[MACE-MPA-0 (machine-learned potential)] IrNiSi4 [P4/mmm]: formation enthalpy = -0.44 eV/atom
[hybrid DFT (HSE06)] Sn₄S₂SeTe [Pm]: calculated VBM–CBM gap = 0.81 eV
[DFT (r2SCAN)] Hf₃TiO₈ [Cmmm]: calculated E_g^dir = 2.112 eV
[DFT-PBEsol] BaSrMgReO₆ [F4̄3m], +1.5% axial strain in the [001] direction: density of states within about 0.2 eV of the Fermi energy = 0.439 states/eV per atom, DOS spin polarization near E_F = 50.55 %, maximum local spin moment = 0.503 Bohr magnetons
[revTPSS] Cs₄Ge₃S₃ [Fmm2], at a pressure of 1.5 GPa: density of states within about 0.2 eV of the Fermi energy = 0.265 states/eV per atom
[PBE+U] Gd3AuB4 [Immm]: maximum local spin moment = 6.960 Bohr magnetons
[DFT (LDA)] CoFe₂O₄ [Fd3̄m], at a pressure of 20 GPa: density of states within about 0.4 eV of the Fermi energy = 0.875 states/eV per atom, DOS spin polarization near E_F = -77.33 %, maximum local spin moment = 2.027 Bohr magnetons
[DFT (r2SCAN)] BaCaTi₂O₆ [P4/mmm]: calculated VBM–CBM gap = 2.25 eV
[DFT-PBE] LaYN₂ [C2/m], [010], [001] shear strain component = +1.5%: average nearest-neighbour interatomic distance = 2.483 Å, shortest La nearest-neighbour distance = 2.538 Å, maximum distance from La to its first-shell neighbors = 2.680 Å
[DFT-PBE] CoCl2, sheet, +3.6% biaxial strain in its plane: EA = 5.98 eV
[WC] CuAl₄ [C2/m], at a pressure of 10 GPa: density of states within about 0.2 eV of the Fermi energy = 0.342 states/eV per atom
[optB88-vdW] Sn2SbAuTe5 [P3m1]: density of states within about 0.2 eV of the Fermi energy = 0.528 states/eV per atom
[CHGNet 0.3.0 (machine-learned potential)] La₂ScLuO₆ [Pm], -0.5% axial strain in the [001] direction: mean atomic volume = 14.8 Å³ per atom
[DFT-PBE] ScAlO₃ [I4/mcm] (remark: without LO-TO splitting): highest phonon wavenumber at q = 0 (without LO–TO splitting) = 885 1/cm
[DFT-PBEsol] TaWC2 [C2/m], +1.5% shear strain between [001] and [010]: calculated VBM–CBM gap = 0.00 eV
[PET-OMat-S (machine-learned potential)] L10 NiCu: mean atomic volume = 11.2 Å³ per atom